formula	space group	system	theory	remark	isotropic ²⁷Al HFCC [MHz]	²⁷Al anisotropic hyperfine constant b (A∥ = a + 2b) [MHz]
wurtzite AlN	P63mc	Pd on Al's site, charge -1, spin 1, about Cs symmetry, nucleus: Al with 4 N at 1.89 to 1.91 Å, 4.94 Å from the atom with the most spin	DD-PBE0 on HSE06 geometries	the isotropic part lacks core polarization	5.28	0.68
alpha-Al2O3	R-3c	La atom occupying an Al lattice site paired with an Y atom occupying an Al lattice site, charge +1, spin 1/2, about C1 symmetry, nucleus: Al with 6 O at 1.79 to 2.01 Å, 1.97 Å from the atom with the most spin	HSE06 hybrid DFT	the isotropic part lacks core polarization	-14.5	0.55